Computed values

With DFT (r2SCAN), we obtain for a silicon vacancy (V_Si) near the interface of SiO₂ with (001)-oriented Si₀.₇₅Ge₀.₂₅ coherently strained to silicon (0.9 Å from interface 1 on the Si₀.₇₅Ge₀.₂₅ side, 2×O + 2×Si neighbours, εF at the Si₀.₇₅Ge₀.₂₅ VBM, vs. Si) (remark: one site in one model; the defect moves or rebonds away from this site; includes a wider rearrangement of the stack; not converged with the cell's size; not checked against measurements) a formation energy (q = 0) of 1.48 eV. With HISS, we obtain for F interstitial in amorphous In-Ga-Zn-O (In:Ga:Zn = 5:1:6) (site where it relaxes to a fluoride ion in the -1 charge state, F coordinated to Zn (2.02 Å) and In (2.05 Å), Fermi level at the CBM, relative to ½F₂) (remark: a learned potential made the glass; not checked against measurements; one site in one model) a defect formation energy, q = -1 of -3.62 eV. With RPBE//rev-vdW-DF2, we obtain for atomic H adsorbed on Ru(10-15) precovered with 8.9 CO per nm² (1.35 nm² cell) (remark: the same calculation in rev-vdW-DF2 missed its lab check on clean surfaces; the search may have missed a lower arrangement of the layer) a ΔEf (vs. H₂(g)) of -0.22 eV and a shift in adsorption energy vs. the clean surface (positive if weaker) of 0.31 eV. With HSE06 (relaxed in HSE06), we obtain for an O vacancy holding one H in amorphous In-Sn oxide (In:Sn = 1:1) (mean over sites, Fermi level at the conduction band minimum, against ½O2 and ½H2) (remark: a learned potential made the glass; not checked against measurements) a defect formation energy, q = +1 of 2.69 eV. Calculations on F_i in low-density a-InGaZnO₄ (ρ = 5.24 g/cm³) (site where it relaxes to a fluoride ion in charge state -1, F coordinated to two In atoms at 2.16 and 2.18 Å, EF at the CBM, relative to ½F₂) with DD-PBE0 (remark: a learned potential made the glass; not checked against measurements; one site in one model) yield a defect formation energy, q = -1 of -3.92 eV. Calculations on CH₃N(CH₃)CHC(CH₃)O on Al/Cu-terminated η2-CuAl(001) (axis setting b < c < a) with RPBE//rev-vdW-DF2 (remark: the same calculation in rev-vdW-DF2 missed its lab check) yield a formation energy ΔEf with respect to gaseous CH₄, H₂O, NH₃ and H₂ of 5.38 eV. Calculations on O interstitial in amorphous In-Ga-O (In:Ga = 1:1) (where, in charge state 0, a peroxide bond joins an O bound to Ga (1.90 Å) and In (2.18, 2.53 Å) with an O bound to In (2.13, 2.43 Å), EF at the conduction band bottom, referenced to half the energy of O₂) with HISS (remark: a learned potential made the glass; not checked against measurements, and a related check on crystals missed; one site in one model) yield a defect formation energy, q = -2 of -1.96 eV. With HISS, we obtain for H_i near HfO₂/Ga-terminated GaAs(001) (0.7 Å into the amorphous HfO2 from interface 2, the lower cation-terminated (001) face of GaAs against HfO2, bonded to 1 O at charge +1, bonded to 1 O at charge -1, Fermi level at the VBM of GaAs, against H2 molecules) (remark: one site in one model; the H stays a proton, with its electrons on the stack's own atoms; not checked against measurements) a formation energy (q = 0) of 0.54 eV and a formation energy (q = -1) of 1.79 eV. Calculations on AlBrI adsorbed on Al-terminated D023-ZrAl₃(110) with r2SCAN+rVV10//rev-vdW-DF2 (remark: the same calculation in rev-vdW-DF2 missed its lab check) yield a formation energy ΔEf with respect to solid aluminum and gaseous HBr, HI and H₂ of -3.69 eV. With rev-vdW-DF2, we obtain for CH3CH(CH2)NC(CH2)NCH(CH3)CH3 adsorbed on Ni/Si-terminated NiSi(010) (axes b < a < c) (remark: this method missed its lab check; the surface itself rearranges) a ΔEf (vs. CH₄(g), NH₃(g), H₂(g)) of 4.63 eV. With r2SCAN+rVV10//rev-vdW-DF2, we obtain for CH₂* on CH₂CHCH₂-precovered Ir(111), 2.9 CH₂CHCH₂ nm⁻² (surface cell area 1.03 nm²) (remark: the same calculation in rev-vdW-DF2 missed its lab check on clean surfaces) a formation energy w.r.t. CH₄(g) + H₂(g) of 0.67 eV. With r2SCAN+rVV10//rev-vdW-DF2, we obtain for CH₂C(O)CHCCCH adsorbed on the Rh(100) surface (remark: the same calculation in rev-vdW-DF2 missed its lab check) a ΔEf (vs. CH₄(g), H₂O(g), H₂(g)) of 6.33 eV. Calculations on interstitial O near the interface of Al2O3 on Al0.25Ga0.75N(0001) (5.9 Å into the Al0.25Ga0.75N from interface 1, the Ga face, (0001), of Al0.25Ga0.75N against Al2O3, bonded to 1 Al + 3 Ga at charge +2, bonded to 1 Al + 2 Ga at charge -2, Fermi level at the VBM of Al0.25Ga0.75N, against O2 molecules) with hybrid DFT (HSE06) (remark: one site in one model; not checked against measurements) yield a formation energy (q = 0) of 1.38 eV and a formation energy (q = -1) of 4.92 eV. Calculations on an In vacancy near the interface of Al₂O₃ on cation-terminated In₀.₅Ga₀.₅As(001) (0.3 Å into the In0.5Ga0.5As from interface 2, the lower cation-terminated (001) face of In0.5Ga0.5As against Al2O3, at a site bonded to 2 As + 3 O, Fermi level at the VBM of In0.5Ga0.5As, against tetragonal In) with HISS (remark: one site in one model; includes a wider rearrangement of the stack; a hybrid's energy for a metal is a doubtful reference; not checked against measurements) yield a formation energy (q = +2) of 2.97 eV, a formation energy (q = -2) of 4.99 eV and a formation energy (q = -3) of 5.99 eV. Calculations on CH₃CHOH adsorbed on the Pt(111) surface with optB88-vdW//rev-vdW-DF2 (remark: the same calculation in rev-vdW-DF2 missed its lab check) yield a ΔEf (vs. CH₄(g), H₂O(g), H₂(g)) of 1.10 eV. With DFT (r2SCAN), we obtain for Ge_Si near the interface of SiO₂ with the polar (0001) and (000-1) faces of 4H-SiC (1.4 Å into the 4H-SiC from interface 2, the C face, (000-1), of 4H-SiC against SiO2, at a site bonded to 4 C, Fermi level at the VBM of 4H-SiC, against Ge and Si) (remark: one site in one model; not checked against measurements) a formation energy (q = 0) of 1.37 eV. Calculations on Mo(PF₃) adsorbed on tetragonal MoSi₂(110) with mixed Mo/Si termination with optB88-vdW//rev-vdW-DF2 (remark: the same calculation in rev-vdW-DF2 missed its lab check; a ligand is bound by another atom than usual) yield a formation energy ΔEf with respect to solid molybdenum and gaseous HF, PH₃ and H₂ of -1.52 eV. With RPBE//rev-vdW-DF2, we obtain for a SiH₃SiH₂SiH₂ adsorbate on Si-terminated NbSi₂(10-12) bearing 5.2 I atoms nm⁻² (surface cell area 1.53 nm²) (remark: the same calculation in rev-vdW-DF2 missed its lab check on clean surfaces; the layer rearranges into a higher form than its reference, and a lower one may exist) a formation energy w.r.t. SiH₄(g) + H₂(g) of 0.28 eV. With hybrid DFT (HSE06), we obtain for Ga_i point defect near the interface of a-Al₂O₃ on a-InGa₃Zn₂O₈ (6.8 Å into the amorphous InGa3Zn2O8 from interface 1, bonded to 4 O at charge +3, bonded to 1 In + 3 O at charge +1, Fermi level at the VBM of amorphous InGa3Zn2O8, against α-Ga) (remark: one site in one model; includes a wider rearrangement of the stack; a hybrid's energy for a metal is a doubtful reference; not checked against measurements) a formation energy (q = +2) of -4.43 eV. Calculations on CoH(PF₃)₂ on the mixed cobalt/silicon-terminated CoSi₂ (110) surface with optB88-vdW//rev-vdW-DF2 (remark: the same calculation in rev-vdW-DF2 missed its lab check) yield a formation energy ΔEf with respect to solid cobalt and gaseous HF, PH₃ and H₂ of -5.67 eV. Calculations on atomic Si adsorbed on Si-terminated NiSi2(111) precovered with 5.2 CH3 per nm² (surface cell area 1.15 nm²) with rev-vdW-DF2 (remark: this method missed its lab check on clean surfaces) yield a formation energy w.r.t. SiH₄(g) + H₂(g) of -0.01 eV and a shift in adsorption energy vs. the clean surface (positive if weaker) of 0.12 eV. With rev-vdW-DF2, we obtain for O adatom added to Al/Co-terminated CoAl(110) precovered with O at 6.6 nm⁻² (surface cell area 0.91 nm²) (remark: this method missed its lab check on clean surfaces) a formation energy w.r.t. H₂O(g) + H₂(g) of -0.94 eV and a shift in adsorption energy vs. the clean surface (positive if weaker) of -0.17 eV. Calculations on an H interstitial near where Si₃N₄ meets the (1-100) face of GaN (3.4 Å into the amorphous Si3N4 from interface 2, bonded to 1 N at charge +1, bonded to 1 Si at charge -1, Fermi level at the VBM of GaN, against H2 molecules) with DFT (r2SCAN) (remark: one site in one model; not checked against measurements) yield a formation energy (q = -1) of 3.50 eV. Calculations on the H adatom on Si-terminated tetragonal WSi₂(112) at an initial O coverage of 12.1 nm⁻² (surface cell area 1.24 nm²) with RPBE//rev-vdW-DF2 (remark: the same calculation in rev-vdW-DF2 missed its lab check on clean surfaces; the surface itself rearranges; the layer rearranges into a higher form than its reference, and a lower one may exist; may include a further rebuilding of the surface) yield a ΔEf (vs. H₂(g)) of 0.07 eV and a shift in adsorption energy vs. the clean surface (positive if weaker) of 0.59 eV.